{"compound": "beta-NaFeO2-type ZnGeN₂(100) surface", "system": "10.9 Å film", "method": "GGA-PBE", "ionization energy [eV]": 5.52}
{"compound": "α-Ga₂O₃", "space_group": "R3̄c", "system": "Zr at the Ga position, 25% Zr", "method": "r²SCAN", "a [angstrom]": 5.168, "unit-cell edge length c [angstrom]": 14.61, "average distance from the impurity site to the 6 nearest atoms [angstrom]": 2.146, "volumetric strain based on volume per atom [%]": 15.94}
{"compound": "WMoGe2Si2", "space_group": "Amm2", "method": "revPBE", "remark": "doubtful: it includes the strain energy of another functional's geometry", "enthalpy of formation [eV/atom]": -0.17}
{"compound": "ordered BaZr₀.₅Ti₀.₅O₃", "space_group": "Fm3̄m", "system": "neutral missing O atom, 30-atom cell", "method": "GGA-PBE", "remark": "doubtful: the moment doesn't fit the electron count, so bands are partly filled on this k-mesh", "net magnetic moment of the simulation cell (spin only) [μ_B]": 1.262, "maximum site-projected spin moment [μ_B]": 0.253}